Simulation summary

clean AlAs(110), band of the skeletal bend at C bonded to As and three C (mixed with the C-As stretch of AsH bonded to Al and C; bend of AsH bonded to Al and C; the higher in wavenumber of 2 such; one mode per cell) at the reacting site after the step AsH2C(CH3)3(g) → AsHC(CH3)3* + H* (at two bonded surface atoms (bare Al and bare As)), 1.4 nm² cell
functional: rev-vdW-DF2
remark: the product may have lower forms
harmonic wavenumber: 507 cm-1

amorphous InGaZnO4 with 6.9 OH per nm², band of the bend of OH bonded to two Zn (the higher in wavenumber of 2 such; one mode per cell) at the reacting site after the step O-MoO2Cl* + H2O → O-MoO2(OH)* + HCl (earlier: MoO2Cl2 binds at O-H and loses Cl as HCl), 1.2 nm² cell
functional: rev-vdW-DF2
remark: such values missed their lab check in r2SCAN+rVV10; one small patch, and a learned potential made the glass; the product may have lower forms
harmonic wavenumber: 983 cm-1

OH-terminated α-cristobalite SiO2(101) with 4.9 single Si-OH groups per nm², loss peak (mostly the O-H stretch of weakly hydrogen-bonded OH bonded to Si) in the infrared difference spectrum (after less before, reacting groups only, field normal to the surface, 20 cm-1 line width) of the step O-MoCl4* + BEt3 → O-MoEtCl3* + BEt2Cl (earlier: MoCl5 binds at O-H and loses Cl as HCl), 1.6 nm² cell
functional: r2SCAN+rVV10
remark: such values missed their lab check in r2SCAN+rVV10; the product may have lower forms
harmonic wavenumber: 3677 cm-1

NH2/NH-terminated β-Si3N4(0001) (6.0 NH2 nm⁻², 6.0 NH nm⁻²), band of the rock of BH2 bonded to B and N (one mode per cell) at the reacting site after the step N-H* + B2H6 → N-B2H5* + H2, 1.5 nm² cell
functional: DFT (PBEsol)
remark: such values missed their lab check in r2SCAN+rVV10; the product may have lower forms
harmonic wavenumber: 900 cm-1

Ge, complex formed by substitutional As and F in an interstitial position (As(Ge)–F(i)), at the measured lattice, charge 0, C3v symmetry, local vibrational mode: the only one, mainly a stretch of Ge-F
functional: r2SCAN meta-GGA
remark: the cell may be too small
harmonic wavenumber: 325 cm-1
harmonic wavenumber (64-site cell, one k-point): 336 cm-1

GaN(0001), with OH on three in four of the top Ga atoms and H2O on the rest, band of the Ga-O stretch of OH bonded to Ga (mixed with the torsion of OH bonded to Ga; 10 modes per cell), 1.0 nm² cell
functional: DFT (PBEsol)
remark: the slab has an unscreened polarization field; another conformer than in r2SCAN+rVV10
harmonic wavenumber (intensity-weighted mean): 580 cm-1

(0001)-oriented α-Al2O3 with a hydroxylated surface (15.3 bridging OH sites/nm²), band of the O-H stretch of hydrogen-bonded OH bonded to two Al (the higher in wavenumber of 2 such; 3 modes per cell) at the reacting site after the step O-H* + Si(nPr)Cl3 → O-Si(nPr)Cl2* + HCl, 1.4 nm² cell
functional: rev-vdW-DF2
remark: such values missed their lab check in r2SCAN+rVV10; the product may have lower forms
harmonic wavenumber (intensity-weighted mean): 3600 cm-1

cubic Y2O3, complex formed by Si incorporated on the Y sublattice and a vacant O site (Si(Y)–Va(O)), charge +2, C1 symmetry, local vibrational mode: the highest of 4
functional: r2SCAN meta-GGA
remark: its lab check passed, but had no case like this
harmonic wavenumber: 789 cm-1
harmonic wavenumber (³⁰Si in place of ²⁸Si at the defect's Si): 778 cm-1

4H-SiC in P63mc, Al on Si's site next to B on C's site, 4H polytype, charge +4, C3v symmetry, local vibrational mode: the 2nd highest of 2, mostly of atoms other than the defect's B, in a phonon gap
functional: r2SCAN meta-GGA
remark: its lab check passed, but had no case like this
harmonic wavenumber: 672 cm-1

hydroxylated bixbyite-type In2O3(111) (3.4 bridging OH nm⁻²), band of the symmetric In-O stretch of OH bonded to three In (mixed with the In-O stretch of OH bonded to Hf and In; one mode per cell) at the reacting site after the step O-H* + HfCl4 → O-HfCl3* + HCl, 1.8 nm² cell
functional: r2SCAN+rVV10
remark: such values missed their lab check in r2SCAN+rVV10; the product may have lower forms; less sure, as it couples to atoms that were held
harmonic wavenumber: 396 cm-1
harmonic wavenumber with D in place of H: 382 cm-1

cubic CaF2, complex formed by Na incorporated on the Ca sublattice and H in an interstitial position (Na(Ca)–H(i)), charge 0, C2v symmetry, local vibrational mode: the highest of 4, an asymmetric F-H-F stretch
functional: r2SCAN meta-GGA
harmonic wavenumber: 1595 cm-1
harmonic wavenumber (D in place of the defect's H): 1151 cm-1

bare Ru(0001), band of the N-C stretch of CH2 bonded to N and Ru (mixed with the N-C stretch of CH3 bonded to N; one mode per cell) at the reacting site after the step NMe2* → MeN=CH2* + H* (earlier: NMe2 is adsorbed alone), 1.0 nm² cell
functional: DFT (PBEsol)
remark: such values missed their lab check in r2SCAN+rVV10; the product may have lower forms
harmonic wavenumber: 924 cm-1

otherwise H-terminated Si(110), band of the Si-H stretch of SiH bonded to three Si (2 modes per cell) beside the reacting site before the step SiH3CH3(g) → SiH3* + CH3* (at two bonded surface atoms (bare Si and bare Si)), 1.3 nm² cell
functional: DFT (PBEsol)
harmonic wavenumber (intensity-weighted mean): 2089 cm-1

GaAs, complex formed by Ga on the As site and N incorporated on the As sublattice (Ga(As)–N(As)), charge 0, Cs symmetry, local vibrational mode: the 3rd highest of 3
functional: HSE06 at r2SCAN's lattice
remark: the ground state's spin is unsure; another spin is lower in r2SCAN
harmonic wavenumber (64-site cell, one k-point): 466 cm-1

Ir(111) surface with a (2×2) overlayer of O in fcc hollows at 0.25 ML coverage, band of the skeletal bend at C bonded to three C and Pt (mixed with the Pt-C stretch of CH bonded to two C, Ir and Pt; the lower in wavenumber of 2 such; one mode per cell) at the reacting site after the step Pt(MeCp)Me3 → C9H15Pt* + H* (Pt(MeCp)Me3 dissociates at a C-H bond of the ring's methyl), 1.0 nm² cell
functional: rev-vdW-DF2
remark: such values missed their lab check in r2SCAN+rVV10; the product may have lower forms
harmonic wavenumber: 363 cm-1

cubic ZnS, P incorporated on the S sublattice (P(S)), charge -1, Td symmetry, local vibrational mode: the 2nd highest of 2, mostly of atoms other than the defect's P, in a phonon gap
functional: HSE06 at r2SCAN's lattice
remark: its lab check passed, but had no case like this
harmonic wavenumber (64-site cell, one k-point): 228 cm-1

OH-covered monoclinic HfO2(-111) (2.3 terminal OH nm⁻², 2.3 bridging OH nm⁻²), band of the O-H stretch of hydrogen-bonded OH bonded to two Hf (2 modes per cell) at the reacting site before the step O-H* + SiH3(NSi2H6) → O-SiH3* + disilazane, 1.3 nm² cell
functional: DFT (PBEsol)
remark: such values missed their lab check in r2SCAN+rVV10
harmonic wavenumber (intensity-weighted mean): 2684 cm-1

bare Mo(110) surface, band of the in-plane vibration of H bonded to three Mo (mixed with the up-and-down vibration of H bonded to three Mo; the lower in wavenumber of 2 such; one mode per cell) at the reacting site before the step Et* + H* → C2H6 (earlier: C2H6 dissociates at a bond to H), 1.1 nm² cell
functional: r2SCAN+rVV10
remark: such values missed their lab check in r2SCAN+rVV10
harmonic wavenumber: 831 cm-1
harmonic wavenumber with D in place of H: 589 cm-1

bare Rh(111) surface, band of the symmetric Rh-Si stretch of SiH bonded to three Rh (one mode per cell) at the reacting site before the step SiH3* → SiH2* + H* (earlier: SiH4 dissociates at its bond to H), 1.0 nm² cell
functional: r2SCAN+rVV10
remark: such values missed their lab check in r2SCAN+rVV10; two H had left the Si atom beforehand, which the equation doesn't show
harmonic wavenumber: 449 cm-1
harmonic wavenumber with D in place of H: 442 cm-1

rhombohedral LaAlO3 in R-3c, #167, complex formed by H in an interstitial position and H in an interstitial position (H(i)–H(i)), charge 0, Ci symmetry, local vibrational mode: the highest of 5, mainly a stretch of H-H
functional: r2SCAN meta-GGA
harmonic wavenumber: 3955 cm-1
harmonic wavenumber (D in place of H at both of the defect's H): 2798 cm-1

zinc-blende InP in F-43m, C on P's site next to a vacancy of P, charge +2, Cs symmetry, local vibrational mode: the 3rd highest of 3, mainly a stretch of In-C
functional: RPBE at r2SCAN's lattice
harmonic wavenumber (64-site cell, one k-point): 462 cm-1

wurtzite AlN in P63mc, S on N's site next to interstitial N, charge 0, Cs symmetry, local vibrational mode: the 2nd highest of 2
functional: HSE06 at r2SCAN's lattice
remark: may lie within the host's longitudinal optical band
harmonic wavenumber (72-site cell, one k-point): 925 cm-1

α-BeO, complex formed by a vacant O site and H in an interstitial position (Va(O)–H(i)), charge +1, C3v symmetry, local vibrational mode: the highest of 2, 2-fold degenerate
functional: HSE06 at r2SCAN's lattice
remark: the H fills the vacancy; may lie within the host's longitudinal optical band
harmonic wavenumber: 1142 cm-1

HfZrO4 in Pc, #7, complex formed by C incorporated on the O sublattice and Ga incorporated on the Hf sublattice (C(O)–Ga(Hf)), polar orthorhombic phase, Hf and Zr in alternate (001) planes, charge +1, at a 4-fold site of O, C1 symmetry, local vibrational mode: the 2nd highest of 2, an asymmetric O-C-Zr stretch
functional: HSE06 at r2SCAN's lattice
remark: its lab check passed, but had no case like this; may lie within the host's longitudinal optical band
harmonic wavenumber: 841 cm-1